First-principles data

compound; symmetry; system; theory; remark; result
WTa₇N₈; P3̄m1; -; DFT-PBEsol; -; "DOS within ~0.4 eV of E_F 0.299 states/eV per atom; polycrystalline shear modulus in the Voigt-Reuss-Hill approximation 227.8 GPa; VRH Young's modulus 564.6 GPa; maximum zone-centre phonon frequency ω_max of the modelled cell 612.5 cm⁻¹; energy of mixing ΔE_mix (reference states: WN and TaN, both in space group P63mc) -9.140 meV atom⁻¹; Poisson's ratio from the Hill-averaged bulk and shear moduli 0.239"
Ba2GeTe2F2; P-4m2; -; BLYP; -; enthalpy of formation -2.38 eV/atom
cubic perovskite BaMoO3; Pm-3m; +1.2% biaxial strain in the (001) plane; PBEsol+U; -; calculated VBM–CBM gap 0.00 eV
AgBC₄N₄; P4̄3m; uniaxially strained by +0.75% along [111]; DFT-r2SCAN; without LO-TO splitting; highest phonon wavenumber at q = 0 (without LO–TO splitting) 2323 cm⁻¹